Simulation summary

RhAgK₂I₆ (space group P3̄m1) was studied in r²SCAN+rVV10, where its computed Kane energy EP of the lowest direct interband transition equals 0.00 eV.
Within r2SCAN meta-GGA, dolomite-type MgSnB₂O₆ is found to have a computed Kane energy EP of the lowest direct interband transition of 2.31 eV.
Bi₂Ba₂O₂Te₃ (space group C2/m) (gap: HSE06, wavelength: 1550, thickness: 500) was studied in r2SCAN meta-GGA, where its computed Kane energy EP of the lowest direct interband transition equals 1.61 eV.
Within r2SCAN meta-GGA, ZrLi₂N₂ (space group P3̄m1) (gap: HSE06, wavelength: 589, thickness: 500) is found to have a computed Kane energy EP of the lowest direct interband transition of 2.09 eV.
Within r2SCAN meta-GGA, arsenopyrite-type RuAsS is found to have a computed Kane energy EP of the lowest direct interband transition of 0.43 eV.
La3VO6 (space group Cmc21) was studied in r²SCAN+U, where its computed Kane energy EP of the lowest direct interband transition equals 0.00 eV, its computed absorption onset relative to the band gap equals 0.26 eV, its birefringence (λ = 589 nm) equals 0.069 and its n at 589 nm equals 2.15.
Al₂GaN₃ (space group Cm) was studied in r2SCAN meta-GGA, where its computed Kane energy EP of the lowest direct interband transition equals 8.30 eV.
HgCu₂GeSeS₃ (space group Cm) was studied in r2SCAN meta-GGA, where its computed Kane energy EP of the lowest direct interband transition equals 2.55 eV.
MnLaN₃ (space group C2/m) was studied in r2SCAN meta-GGA, where its computed Kane energy EP of the lowest direct interband transition equals 0.02 eV.
chalcopyrite GaCuTe₂ was studied in r²SCAN+rVV10, where its computed Kane energy EP of the lowest direct interband transition equals 3.16 eV.
Within r2SCAN meta-GGA, chalcopyrite CuBSe₂ is found to have a computed Kane energy EP of the lowest direct interband transition of 0.00 eV.
Within r²SCAN+rVV10, TbS2 (space group P21/c) (gap: HSE06, wavelength: 633, thickness: 500) (remark: 4f levels left out) is found to have a computed Kane energy EP of the lowest direct interband transition of 0.00 eV.
Within r2SCAN meta-GGA, Sn₂CaO₅ (space group Pbam) is found to have a computed Kane energy EP of the lowest direct interband transition of 0.61 eV.
Within r2SCAN meta-GGA, chalcopyrite CdGeP₂ (space group I4̄2d) is found to have a computed Kane energy EP of the lowest direct interband transition of 4.38 eV.
Within r²SCAN+U, W₂Y₅O₁₂ (space group C2/m) is found to have a computed Kane energy EP of the lowest direct interband transition of 0.00 eV, a computed absorption onset relative to the band gap of 0.23 eV, a birefringence (λ = 589 nm) of 0.527 and a n at 589 nm of 2.03.
zinc blende InP was studied in r²SCAN+rVV10, where its computed Kane energy EP of the lowest direct interband transition equals 13.37 eV.
chalcopyrite ZnSiAs₂ (space group I4̄2d) (gap: HSE06, wavelength: 589, thickness: 500) was studied in r2SCAN meta-GGA, where its computed Kane energy EP of the lowest direct interband transition equals 0.00 eV.
VTaO₄ (space group I4₁md) was studied in r²SCAN+U, where its computed Kane energy EP of the lowest direct interband transition equals 0.26 eV, its computed absorption onset relative to the band gap equals 0.11 eV, its birefringence (λ = 589 nm) equals 0.265 and its n at 589 nm equals 2.26.
PbSr₂O₄ (space group Cmce) (gap: HSE06, wavelength: 589, thickness: 500) was studied in r2SCAN meta-GGA, where its computed Kane energy EP of the lowest direct interband transition equals 0.00 eV.
Within r2SCAN meta-GGA, Y4O4S3 (space group Amm2) is found to have a computed Kane energy EP of the lowest direct interband transition of 0.00 eV.
SrGe₂O₅ (space group Pbam) was studied in r2SCAN meta-GGA, where its computed Kane energy EP of the lowest direct interband transition equals 0.00 eV.
ordered Ga₀.₅Al₀.₅Sb (space group R3m) was studied in r2SCAN meta-GGA, where its computed Kane energy EP of the lowest direct interband transition equals 9.34 eV.
Sr₂SbCl (space group I4₁/amd) was studied in r2SCAN meta-GGA, where its computed Kane energy EP of the lowest direct interband transition equals 1.21 eV.
VTi₂O₄ (space group Fdd2) was studied in r²SCAN+U, where its computed Kane energy EP of the lowest direct interband transition equals 0.19 eV, its computed absorption onset relative to the band gap equals 0.16 eV, its birefringence (λ = 589 nm) equals 0.136 and its n at 589 nm equals 2.67.